[hybrid DFT (HSE06)] polar orthorhombic (Pca21) Hf0.5Zr0.5O2 with Fe on 18.8% of the cation sites and compensating vacancies on 4.69% of the O sites, stress-free, one quasi-random Hf13Zr13Fe6O61 cell (remark: not checked against measurements; an electronic state is unsure): mean optical permittivity = 4.65
[PBEsol on rescaled r²SCAN geometries (VASP)] InP in F-43m, O on P's site at the coherent twin boundary on (111), a rotation twin, charge +1, relative to its site in the bulk on the polar fault's lower-energy side (remark: not checked against measurements; uncertain by about 0.005 eV from the potential step across the fault): site energy (1.3 Å from the fault's middle towards the cation face, in hexagonal stacking) = -0.033 eV, site energy (2.1 Å from the fault's middle towards the anion face, in cubic stacking) = 0.025 eV
[rev-vdW-DF2] bond scission of adsorbed AlHCl that gives AlH* and Cl* on copper (111) (remark: this method puts whole depositions too far uphill): reaction energy (each species adsorbed separately) = 0.39 eV
[detailed balance with unit sticking on rev-vdW-DF2] Zn(iPr-amd)(C2H5) adsorbed on Co(0001), iPr-amd: N,N'-diisopropylacetamidinate (remark: this method missed its lab check on binding energies): log10 of the desorption rate constant in s⁻¹ (200 °C) = -2.6, log10 of the desorption rate constant in s⁻¹ (300 °C) = 1.4, log10 of the desorption rate constant in s⁻¹ (400 °C) = 4.2
[PBE0-D3(BJ)] gas-phase reaction BMe2(SMe) → BMe2 + SMe (remark: not checked against measurements): bond dissociation enthalpy at 298 K = 434.8 kJ/mol, reaction entropy at 298 K and 1 bar = 175 J/(mol K)
[rev-vdW-DF2//r²SCAN+rVV10] amorphous HfO2 surface bearing 6.7 OH groups per nm², reaction SiMe2(nBu)(NMe2) → SiMe2(nBu)* + NMe2* (SiMe2(nBu)(NMe2) = butyl(dimethylamino)dimethylsilane), A = 1.19 nm² per cell (remark: not checked against measurements; one patch of a glass that a learned potential made): reaction energy (from the separated reactants to the adsorbed products) = 0.48 eV
[r²SCAN + Boltzmann transport with a constant mean free path] cubic YNi2 in Fd-3m, cell and coordinates from the r²SCAN meta-GGA (remark: not checked against measurements): transverse orbital magnetoresistance Δρ/ρ (averaged over three axes, with field times mean free path at 100 T nm) = 3.4 %, transverse orbital magnetoresistance Δρ/ρ (averaged over three axes, with field times mean free path at 1000 T nm) = 64 %, longitudinal orbital magnetoresistance Δρ/ρ (averaged over three axes, with field times mean free path at 100 T nm) = 0.90 %, longitudinal orbital magnetoresistance Δρ/ρ (averaged over three axes, with field times mean free path at 1000 T nm) = 12 %
[PBEsol ΔSCF on r²SCAN+rVV10 geometries] pristine α-Al2O3(0001), surface Al atom (bonded to 3 O, and to F of the adsorbate; 0.3 Å above the adsorbate-free surface's top heavy atom) beside intact adsorbed ClF3, adsorption density 0.73 nm⁻² (remark: its lab check passed, but had no case like this; at best metastable, as a reacted form is lower): core-level Al 2p3/2 binding-energy shift (relative to the substrate's own line) = 0.11 eV
[transition-state theory on ωB97M(2)//ωB97M-V] gas-phase reaction Sr(OiPr)2 → SrH(OiPr) + Me2CO (remark: not checked against measurements; the saddle lies below the separated products): log10 of the high-pressure rate constant in s⁻¹ (200 °C) = -3.9, log10 of the high-pressure rate constant in s⁻¹ (300 °C) = 0.2, log10 of the high-pressure rate constant in s⁻¹ (400 °C) = 3.1
[DFT (r2SCAN)] amorphous InGaZnO4 with a low mass density of 5.24 g cm⁻³, In atom (neighbours O at 2.08, 2.16, 2.17 and 2.20 Å; nearest metal In at 2.93 Å; 2.22 Å from the defect) with the most spin in its sphere at an O vacancy (charge +1; the missing O was bonded to 1 In and 2 Zn; nearest metals Zn at 2.0 Å, In at 2.2 Å, Zn at 2.9 Å, Ga at 3.1 Å and Ga at 3.3 Å) (remark: not checked against measurements; a learned potential made the glass; it may ionize in a larger cell; this method's Ga and In couplings were 30 to 70% too small in two measured radicals; the isotropic part lacks core polarization; this form is never the stable one in HSE06): isotropic ¹¹⁵In hyperfine coupling = 3461 MHz, principal ¹¹⁵In hyperfine value (smallest in size) = 3421 MHz, principal ¹¹⁵In hyperfine value (middle in size) = 3423 MHz, principal ¹¹⁵In hyperfine value (largest in size) = 3539 MHz
[r²SCAN+rVV10//rev-vdW-DF2] atomic F adlayer on Al-terminated Al3Ti(110), in-plane cell area 1.4 nm² (remark: not checked against measurements; the surface itself rearranges): mean formation energy per adsorbate (12.9 per nm², against F2(g)) = -4.67 eV, mean formation energy per adsorbate (17.1 per nm², against F2(g)) = -4.63 eV
[PBE0-D3(BJ)//ωB97X-D3(BJ)] gas-phase electron-impact dissociative ionization e + ReO2F → ReOF⁺ + O + 2e (remark: not checked against measurements): thermochemical threshold energy at 0 K = 15.83 eV
[rev-vdW-DF2] elementary step SiH3F* + * → SiH2F* + H* on NiSi2(111) with Si termination: Si-H distance in the transition state (breaking bond) = 1.83 Å, magnitude of the transition state's imaginary frequency (rigid slab) = 300 cm-1, net Bader charge on the adsorbate in the transition state = -0.36 e, zero-point correction to the forward barrier = -0.08 eV
[DFT-PBEsol] tetragonal SrRh2P2 in I4/mmm, cell and coordinates from the r²SCAN meta-GGA: product ρλ of resistivity and mean free path (constant mean free path, along a) = 12.9 ×10⁻¹⁶ Ω m², product ρλ of resistivity and mean free path (constant mean free path, along c) = 16.0 ×10⁻¹⁶ Ω m², product ρλ of resistivity and mean free path (constant mean free path, from the conductivity's mean over directions) = 13.8 ×10⁻¹⁶ Ω m²
[HSE06 (relaxed in HSE06) + transition-state theory with r²SCAN prefactors] interstitial H in amorphous In-Ga-Zn oxide (In:Ga:Zn = 2:2:1), 168-atom sample no. 6 (remark: a learned potential made the glass; the activation energy is too high, to judge by measurements; corrected for the glass's own relaxation): log10 of the defect's diffusivity in cm²/s (charge +1, at 100 °C) = -18.6, log10 of the defect's diffusivity in cm²/s (charge +1, at 200 °C) = -14.9, log10 of the defect's diffusivity in cm²/s (charge +1, at 300 °C) = -12.6, log10 of the defect's diffusivity in cm²/s (charge +1, at 400 °C) = -10.9
[r²SCAN+rVV10] fluorinated rutile SnO2(110) surface (4.7 terminal and 4.7 bridging F per nm²) after adsorption of 6.2 HF per nm², surface area of 1.29 nm² per cell (remark: a rebuilt layer, which a real surface needn't reach; from a provisional projection; sensitive to the slab's thickness): mean H-O ICOHP (added H bonded to 1 O) = -8.77 eV, mean H-O bond order ICOBI (added H bonded to 1 O) = 0.69
[ωB97X-D3(BJ)] gaseous AlH(tBu)⁺, singlet, cation of: (tert-butyl)hydridoaluminium: Al-H distance (center to ligand) = 1.564 Å, Al-C distance (center to ligand) = 1.943 Å, C-Al-H angle = 180 degrees
[PBEsol on HSE06 geometries] diamond cubic Si in Fd-3m, interstitial vanadium (V, which isn't a vacancy), charge +1, spin 2, about D2d symmetry, nucleus: Si with 4 Si at 2.35 to 2.41 Å and 1 V at 2.74 Å, 2.74 Å from the atom with the most spin, mean of 4 alike (remark: the ground state is unsure; not a gapped ground state in this method): net spin on the atom (in its Voronoi cell) = 0.090 electrons
[B2GP-PLYP-D3(BJ)//ωB97X-D3(BJ)] dissociative electron capture by Zn(OH) to form Zn + OH⁻ in the gas phase (remark: not checked against measurements): thermochemical threshold energy at 0 K = 0.06 eV
[HSE06 ΔSCF on r²SCAN+rVV10 geometries] α-cristobalite SiO2(101) surface with 4.9 single silanol groups per nm², C atom (in C2H6AlO; bonded to 3 H and C) of the adsorbed product of the step O-AlEt2* + H2O → O-AlEt(OH)* + C2H6 (earlier: AlEt3 monomer binds at O-H and loses Et as C2H6), adsorption density 0.61 nm⁻² (remark: not checked against measurements; the product may have lower forms): core-level C 1s binding-energy shift (relative to C bonded to 3 H and C in gaseous AlEt3) = -0.53 eV
[RPBE on r²SCAN geometries] cubic ordered Si0.5Ge0.5 in F-43m, knocked-on silicon atom, E_recoil = 10.9 eV, single run, T = 0 K, N = 144 atoms, CN = 4 (Ge), PKA direction [0.34 0.92 -1], 49° off the PKA→Ge bond vector, impact parameter b = 1.0 Å to Si 3.8 Å ahead (remark: not checked against measurements): energy stored in the relaxed damage = 5.64 eV
[optB88-vdW//rev-vdW-DF2] reaction Ti(N(CH3)2)2Cl2* + SiCl3* → Ti(N(CH3)2)2Cl* + SiCl4* on Si-terminated C54-TiSi2(111) (remark: this method puts whole depositions too far uphill): reaction energy (each species adsorbed separately) = 1.21 eV
[HSE06 on r²SCAN geometries] In2O3 with an amorphous structure, O atom (bonded to 3 In; 3.81 Å from the defect) (the lower in coupling of 2 such) at interstitial H (charge -1; as a hydroxyl; nearest metals In at 2.6 Å, In at 2.7 Å, In at 2.8 Å, In at 2.8 Å and In at 3.1 Å) (remark: such values missed their lab check; a learned potential made the glass; it may ionize in a larger cell; metals trap two of the electrons, and in HSE06 such forms are almost never as stable as charge +1; includes a lasting rearrangement of the glass): quadrupole coupling C_Q of ¹⁷O = 3.57 MHz
[r²SCAN + Boltzmann transport with a constant relaxation time] CaPdCd2 in Pnma, r2SCAN structure, axes c < a < b (remark: this method missed its lab check on Hall coefficients for a constant mean free path; the mean Hall coefficient's sign depends on the scattering that is assumed): ordinary weak-field Hall coefficient at 295 K (negative if electron-like) (field along a) = -2.73 ×10⁻¹⁰ m³/C, ordinary weak-field Hall coefficient at 295 K (negative if electron-like) (field along b) = -0.931 ×10⁻¹⁰ m³/C, ordinary weak-field Hall coefficient at 295 K (negative if electron-like) (field along c) = 2.54 ×10⁻¹⁰ m³/C, ordinary weak-field Hall coefficient at 295 K (negative if electron-like) (averaged over directions) = -0.374 ×10⁻¹⁰ m³/C
[PBE0-D3(BJ)//ωB97X-D3(BJ)] gas-phase dissociative electron attachment e⁻ + InCl(OEt) → In(OEt) + Cl⁻ (remark: not checked against measurements): thermochemical threshold energy at 0 K = -1.41 eV
[RPBE//rev-vdW-DF2] HF adsorbed on θ-CuAl2(001) with Al termination (remark: the same calculation in rev-vdW-DF2 missed its lab check; some starts fell apart, so it may be short-lived): adsorption energy (negative if bound) = 0.00 eV
[transition-state theory on r²SCAN+rVV10] hydroxylated monoclinic ZrO2(-111) with 4.5 bridging OH nm⁻², reaction C6H11O* + H* → C6H12O at a full inhibitor layer of 3-hexyne (bound by hexyne + H* → C6H11*; 3.0 per nm²), A = 1.33 nm² per cell (remark: this method missed its lab check on layers' densities and losses; the loss may only thin the layer): log10 of the net rate per site in s⁻¹, ignoring competing reactions (150 °C) = -7.9, log10 of the net rate per site in s⁻¹, ignoring competing reactions (250 °C) = -2.7, log10 of the net rate per site in s⁻¹, ignoring competing reactions (350 °C) = 0.8, log10 of the net rate per site in s⁻¹, ignoring competing reactions (450 °C) = 3.3
[hybrid DFT (HSE06)] ZrO2:La (6.25 cat%) in the monoclinic P21/c phase with compensating V_O on 1.56% of sites, zero stress, one Zr30La2O63 special quasirandom structure (SQS) (remark: not checked against measurements): mean optical permittivity = 4.48
[DFT (r2SCAN)] hydrogen interstitial (H_i) in amorphous In-Zn oxide with In:Zn = 5:1, independent structural model 1 with 174 atoms (remark: a learned potential made the glass; not checked against measurements; the RPA puts such levels lower in energy; the trap may ionise in a larger cell): transition level below conduction band (+1/-1, between each charge's most stable site) = -0.97 eV
[CCSD(T)//ωB97X-D3(BJ)] vapor-phase elimination of atomic O from CrOF to give CrF (remark: not checked against measurements; some of this molecule's thresholds have a large triples correction): bond dissociation energy at 0 K = 5.38 eV
[LAK on r²SCAN geometries] amorphous In-Ga-Zn oxide (In:Ga:Zn = 1:3:6), O atom (neighbours Ga at 1.80 Å (which has 3 O), Ga at 1.89 Å (4 O), Zn at 2.13 Å (4 O); 2.6 Å from the defect) at an O vacancy (charge +1; the missing O was bonded to 1 Ga and 3 Zn; nearest metals Ga at 1.8 Å, Zn at 1.9 Å, Zn at 2.1 Å, Zn at 2.6 Å and Ga at 3.1 Å) (remark: a learned potential made the glass; this form is never the stable one in HSE06): net s spin on the atom (in its PAW sphere) = 0.011 electrons, net p spin on the atom (in its PAW sphere) = 0.080 electrons
[B2GP-PLYP-D3(BJ)//ωB97X-D3(BJ)] gaseous Si(NEt2)⁻, triplet, anion of: (diethylamido)silicon (remark: the singlet is spin-contaminated, so the true gap may differ much; a ground state's spin is unsure; more diffuse functions might bind the anion more): electronic energy of the singlet relative to the triplet = 0.08 eV